CdSnP2 (R3m, #160), (11-20) facet, t_film = 6.2 Å by GGA-PBEsol => surface formation energy 0.61 J/m2
GaAl2 (I4/mmm, #139), (001) facet, t_film = 5.9 Å by GGA-PBE => mean distance to the closest neighbouring atom 2.924 Å, height difference between the highest and lowest nuclei in the film 4.323 Å, shortest interatomic distance 2.924 Å
MoTaTe4 (P-6m2, #187), neutral Te vacancy (next to 3 Mo), 24-atom simulation cell by rev-vdW-DF2 => avg. 1NN radial relaxation around the defect (+ outward, − inward) -0.049 Å
CuSe2 (Pa-3, #205), substitutional S impurity at the Se site, S doping level: 12.5% by GGA-PBE => a 6.135 Å, average distance from the dopant site to its 4 nearest neighbors 2.435 Å